An O atom (neighbours Ga at 1.83 Å (which has 4 O), In at 2.19 Å (6 O), In at 2.21 Å (6 O)) in amorphous InGaZnO4 of low density (5.53 g/cm³) (defect-free, quenched sample 3, rearranged to a lower form, 1 eV broadening, energy scale calibrated to ZnO's measured peak) was studied in LAK with a full core hole on r2SCAN geometries (remark: not checked against measurements; a learned potential made the glass), where its O K-edge absorption intensity at the top of peak 1 of 2 (as a cross section) equals 1.04 Mb and its O K-edge absorption cross section at the 2nd of 2 peaks equals 0.74 Mb.